Task: estimate the HSE06 result for C substituting for Si close to the interface of SiO₂ with the polar 4H-SiC surfaces (amorphous SiO₂ on 4H-SiC(0001) (Si face), interface no. 1, 2.1 Å from the interface into the SiO₂, site with 4 O nearest neighbours) (remark: one site in one model; this method missed its lab check).
Answer: a_iso (17O, atom with the most spin, q = +1) -39.0 MHz

Q: What does HSE06 give for extra O atom at an interstitial site near the amorphous Al₂O₃/amorphous InGa₃Zn₂O₈ interface (2.2 Å from interface 1 inside amorphous InGa₃Zn₂O₈, coordinated by 1 Al + 1 In + 1 Zn in the +2 charge state and by 2 Al + 1 Ga + 1 Zn in the -2 state) (remark: one site in one model; its depth differs with its charge; this method missed its lab check)?
A: The a_iso (17O, atom with the most spin, q = -1) is -71.8 MHz.

Q: What does HSE06 give for Zn on Hf's site near the interface of amorphous HfO2 on amorphous In3GaZn2O8 (2.5 Å into the amorphous HfO2 from interface 2, at a site bonded to 7 O) (remark: one site in one model; this method missed its lab check)?
A: The a_iso (17O, atom with the most spin, q = -1) is -43.1 MHz.

Q: What does HSE06 give for defect complex of Al_In and F near the interface of amorphous HfO₂ on amorphous In₂O₃ (in the amorphous In₂O₃, 6.7 Å away from interface 1) (remark: one site in one model; this method missed its lab check)?
A: The a_iso (17O, atom with the most spin, q = +2) is -50.1 MHz.

Q: What does HSE06 give for extra O atom at an interstitial site near the amorphous HfO₂/amorphous Al₂O₃ interface (5.5 Å deep in the a-Al₂O₃ layer measured from interface 1, with bonds to 1 Al and 1 O when charged +1, and to 3 Al when charged -2) (remark: one site in one model; this method missed its lab check)?
A: The a_iso (17O, atom with the most spin, q = +1) is -41.4 MHz.

Q: What does HSE06 give for In on Si's site near the interface of amorphous SiO2 on amorphous InGaZnO4 (5.8 Å into the amorphous SiO2 from interface 2, at a site bonded to 4 O) (remark: one site in one model; this method missed its lab check)?
A: The a_iso (17O, atom with the most spin, q = 0) is -62.9 MHz.